Simulation summary

interstitial hydrogen in amorphous InGaZnO4 quenched at 3 K/ps (168-atom cell, configuration 2) was studied in hybrid DFT (HSE06) (remark: a learned potential made the glass; the activation energy is too high, to judge by measurements), where its migration energy for long-range transport measured from the global-minimum site, charge state +1 equals 1.45 eV.